formula & system & theory & remark & result \\
\hline
the gas-phase oxidative addition Ir(MeCp) + HI → IrH(MeCp)I & - & r²SCAN-D4//ωB97X-D3(BJ) & the same calculation in ωB97M-V missed its lab check on transition metals' reaction enthalpies; strong spin-orbit coupling is left out & reaction enthalpy at 298 K -387.5 kJ/mol \\
wz-AlN with a cation-site La concentration of 8.33% & (0001) film at 0% biaxial strain, one quasi-random Al44La4N48 cell, single domain & r2SCAN meta-GGA & the same calculation in r2SCAN+rVV10 missed its lab check & piezoelectric constant d33,f of a clamped film (along its normal) 4.32 pm/V \\
NH$_{2}$/NH-terminated amorphous Si$_{3}$N$_{4}$ (4.3 NH$_{2}$/nm², 4.3 NH/nm²) & bis(cyclopentadienyl)ruthenium adsorbed, 1.16 nm² cell & r²SCAN+rVV10 & one patch of a glass that a learned potential made; the slab has a lower form & change in the cell's dipole moment on adsorption (positive if its positive end points outward) 0.09 e Å; zero-point correction to the adsorption energy 0.03 eV; harmonic entropy of adsorption (250 °C, 1 bar) -164 J/(mol K) \\
S substituting for W at the coincidence interface of tetragonal WSi2(110) with Si-terminated 3C-SiC(111) & most stable site, one solute atom per 0.71 nm², matched at 4:9 surface cells, rotated by 0.2°, SiC strained by -1.7% and -2.5% & r2SCAN meta-GGA & an idealized interface, with no sites tried inside the SiC & shortest S-Si distance from the solute 2.17 Å; shortest S-C distance from the solute 2.91 Å; Bader charge of the S solute -1.58 e; Voronoi volume of the S solute 15.6 Å³ \\
zinc-blende SiGe & vacant silicon site, an ordered alloy, charge -3, spin 1/2, about C2v symmetry, nucleus: Ge with 3 Si at 2.43 to 2.47 Å, with the most spin, mean of 2 alike & HSE06 hybrid DFT & the isotropic part lacks core polarization & principal ⁷³Ge hyperfine value (smallest in size) -198 MHz; principal ⁷³Ge hyperfine value (middle in size) -200 MHz; principal ⁷³Ge hyperfine value (largest in size) -223 MHz \\
a-SiO$_{2}$ with free OH at 1.4 per nm² & ligand transfer O* + SO2Cl2 → O-SO2Cl* + Cl*, which hands Cl to a top Si atom (originally bonded to 4 O), 1.45 nm² cell & transition-state theory on ωB97M-V//r²SCAN+rVV10 & not checked against measurements; one patch of a glass that a learned potential made; the site is in a strained three-membered ring; the surface is metastable, as it has a lower form & log10 of the rate of crossing the barrier in s⁻¹ (from the gas at 1 Torr, per free site, 150 °C) -22.3; log10 of the rate of crossing the barrier in s⁻¹ (from the gas at 1 Torr, per free site, 250 °C) -17.9; log10 of the rate of crossing the barrier in s⁻¹ (from the gas at 1 Torr, per free site, 350 °C) -15.0; log10 of the rate constant of crossing the barrier in s⁻¹ (from the adsorbed state, 150 °C) -17.7; log10 of the rate constant of crossing the barrier in s⁻¹ (from the adsorbed state, 250 °C) -12.0; log10 of the rate constant of crossing the barrier in s⁻¹ (from the adsorbed state, 350 °C) -8.1 \\
[1$\bar{1}$0] symmetric tilt grain boundary with (116) boundary plane in C11b MoSi$_{2}$ & - & RPBE & not checked against measurements & grain boundary energy 1.083 J/m² \\
nitrided SiO2 on Si(001) & Si dangling bond (backed by three Si, a centre of the Pb family) near the interface, 1.0 Å into the Si from interface 1 & HSE06 hybrid DFT & one site in one model & net spin moment (charge state 0) 1 μB; length of the Si atom's shortest bond, to Si (charge state 0) 2.302 Å; intrinsic atomic orbital (IAO) charge of the Si atom (charge state 0) -0.12 e; largest Hirshfeld spin of one atom, on Si (charge state 0) 0.60 μB \\
rutile (001) TiO$_{2}$/ZrO$_{2}$ SL & 1 and 3 cation planes in turn, stress-free, space group Cmmm & DD-PBE0 on r²SCAN+rVV10 geometries & not checked against measurements & calculated band gap 4.28 eV \\
clean (110) surface of tungsten & reaction [S]* + Ta(NMe2)5 → NMe2* + [S]Ta(NMe2)4* (Ta(NMe2)5 = pentakis(dimethylamido)tantalum) at a full inhibitor layer of butanethiol (bound by BuSH → C4H9* + S* + ½ H2; 2.7 per nm²), less one molecule per cell,, 1.48 nm² cell & optB88-vdW//r²SCAN+rVV10 & not checked against measurements; the separated products may be too high & reaction energy (from the separated reactants to the separated products) 2.39 eV \\
unsupported (001) nanosheet comprising 6 cationic layers of antipolar Pbca-HfO$_{2}$ & indexed on a 10.0 × 5.2 × 5.0 Å cell, with 5 H2O taken up on each face per 52 Å² cell & r²SCAN+rVV10 & not checked against measurements & mean bond length of O bound to 3 cations (at the surface) 2.09 Å; mean Bader charge of O bound to 3 cations (at the surface) -1.29 e; mean bond length of O bound to 4 cations (at the surface) 2.19 Å; mean Bader charge of O bound to 4 cations (at the surface) -1.35 e; mean bond length of OH bound to 1 cation (at the surface) 2.03 Å; mean Bader charge of OH bound to 1 cation (at the surface) -0.67 e \\
Ti-substituted Pca2₁ ZrO$_{2}$, 12.5% of cation sites & stress-free, one quasi-random Zr28Ti4O64 cell & r2SCAN meta-GGA & not checked against measurements & mean optical permittivity 5.22 \\
gaseous NEt⁻ & doublet, anion of: ethylnitrene & ωB97X-D3(BJ) & - & Hirshfeld charge on the CH3 group -0.20 e; Hirshfeld charge on the CH2 group -0.18 e; Hirshfeld charge on the N atom -0.61 e; Hirshfeld spin population on the CH3 group -0.01; Hirshfeld spin population on the CH2 group 0.15; Hirshfeld spin population on the N atom 0.85 \\
gaseous AlH2(nPr) & name: dihydrido(propyl)aluminium & B2GP-PLYP-D3(BJ)//ωB97X-D3(BJ) & not checked against measurements & adiabatic electron affinity 0.18 eV; anion vertical detachment energy 0.84 eV \\
wz-AlN with a cation-site Y concentration of 16.7% & (0001) film at +1% biaxial strain, one quasi-random Al40Y8N48 cell, lowest unconstrained path found for polarization reversal in 48 formula units & r2SCAN meta-GGA & not checked against measurements & switching barrier 58.7 meV per formula unit \\
amorphous Al2O3 on amorphous InGa3Zn2O8 & mean line of the regular O atoms inside the amorphous Al2O3 in a stack & PBEsol ΔSCF on HSE06 geometries & one small model of the interface; includes this model's interface dipole & core-level O 1s binding energy (from the valence band maximum of amorphous InGa3Zn2O8, calibrated to one measured line) 529.40 eV \\
inward diffusion of F at the Si-terminated Mo3Si(110) surface & 1.5 F atoms/nm², from its most stable site on the surface to that up to 2.15 Å deep & r²SCAN+rVV10 on rescaled rev-vdW-DF2 geometries & not checked against measurements; the saddle leads to a state with a displaced host atom & overall barrier (without zero-point energy) 5.64 eV \\
the reaction Ir(MeCp)(chd)* → Ir(chd)* + (MeCp)* on Ir(111) precovered with 3.7 NH per nm² & 1.61 nm² cell, chd: 1,3-cyclohexadiene & RPBE//rev-vdW-DF2 & the search may have missed a lower arrangement of the layer; any barrier to entering the layer is left out; DFT didn't follow the whole path & energy of the transition state relative to the gas-phase reactant 2.09 eV \\
am-Ga$_{2}$O$_{3}$ & O atom (bonded to 3 Ga; 3.48 Å from the defect) at interstitial H (charge +1; as a hydroxyl; nearest metals Ga at 2.5 Å, Ga at 2.6 Å, Ga at 2.9 Å, Ga at 3.0 Å and Ga at 3.3 Å) & r2SCAN meta-GGA & not checked against measurements; a learned potential made the glass; without the cell's charged background, about 0.2 eV higher per unit of positive charge; with the core hole its sign may differ & initial-state O 1s binding-energy shift (relative to its element's mean in the defect-free film) 0.82 eV; initial-state O 1s binding-energy shift (relative to the same atom without the defect) 0.10 eV \\
TMIn on the bare TiN(100) surface & coverage 0.86 per nm², intact & vdW-DF2 & the same calculation in r2SCAN+rVV10 missed its lab check & adsorption energy (negative if bound) -0.84 eV \\
perovskite-type SrTiO$_{3}$ in which lanthanum replaces 1 of the strontium atoms and aluminum replaces 1 of the titanium atoms in 4 formula units & lowest arrangement found, (111) film at 0% biaxial strain, space group P1 & r²SCAN+rVV10 & not checked against measurements; for one orientation of the dopants & share of O in the valence band edge 0.97; share of Ti in the conduction band edge 0.96 \\
an extra Cu atom in amorphous Na2Si2O5 & charge -1, mean over cells' lowest sites & r2SCAN meta-GGA & a learned potential made the glass & Bader charge of Cu -0.04 e; net spin moment 0 μB \\
amorphous In-Zn oxide (In:Zn = 1:3) & In atom (bonded to 6 O; 3.77 Å from the defect) at an O vacancy (charge 0; the missing O was bonded to 1 In and 3 Zn; nearest metals Zn at 1.7 Å, In at 1.9 Å, Zn at 2.1 Å, Zn at 2.4 Å and Zn at 3.2 Å) & HSE06 on r²SCAN geometries & such values missed their lab check, which had only other elements; a learned potential made the glass; it may ionize in a larger cell & quadrupole coupling C_Q of ¹¹⁵In -124 MHz \\
an O vacancy near the interface of amorphous HfO2 on amorphous In3GaZn2O8 & 0.5 Å into the amorphous In3GaZn2O8 from interface 2, total charge +1, reaction: H in the O vacancy → the vacancy + H on a nearby anion & HISS & one path at one site in one model; the products have a lower arrangement; not checked against measurements & reverse barrier 0.53 eV; reaction energy (final less initial state) 1.16 eV \\